DFT results

DFT-PBEsol predicts that Ga3IrRh2 (space group P4/mmm, #123) has a bulk modulus of 222 GPa.
PET-OMat-S (machine-learned potential) predicts that Nb2Ti2MoWCo2 (space group Pma2) (2 + 2 superlattice) has a bulk modulus of 180 GPa.
MACE-MPA-0 (machine-learned potential) gives MgPb2SnS4 (space group C2/m) a bulk modulus of 48 GPa.
DFT-PBEsol predicts that Pb2CdS3 (space group Immm) has a bulk modulus of 65 GPa.